Computed values

Q: What does a mean-field microkinetic model on rev-vdW-DF2 (worse than guessing on published processes) give for Ni(CO)4/AlH(CH3)2 thermal ALD of NiAl (Ni(CO)4 dosed first) on Al/Ni-terminated NiAl(110) (doses: 10 Pa for 2 s then 100 Pa for 10 s, with 5 s purges) (remark: this model missed its lab check; growth from the precursor alone may be false; the model has no sink for the precursor's carbon, so any that stays limits growth; saturation is unsure, as dense layers rebuild the surface; unlimited, CVD-like growth from an endless supply of gas, off the film's composition, with solid C favoured)?
A: The net Al growth per cycle (400 °C) is 1400 atoms/nm² and the net Ni growth per cycle (400 °C) is 8000 atoms/nm².

Task: estimate the result of a mean-field microkinetic model on RPBE//rev-vdW-DF2 (worse than guessing on published processes) for thermal ALD of Ni2Al3 on Al-terminated Ni2Al3(10-11) from Ni(tmeda)Cl2, then Al(CH3)3, then H2 (doses: 10 Pa for 2 s then 100 Pa for 10 s then 100 Pa for 10 s, with 5 s purges, tmeda: tetramethylethylenediamine) (remark: this model missed its lab check; the precursor already loosens a ligand as it lands; the model has no sink for the precursor's carbon, so any that stays limits growth; the precursor may be bound too weakly, as this method favours another spin; the cycles deposit an excess of the co-reactant's metal, with solid C favoured; the co-reactant alone keeps depositing its own metal).
Answer: net Al growth per cycle (400 °C) 27 atoms/nm² and net Ni growth per cycle (400 °C) 0.095 atoms/nm²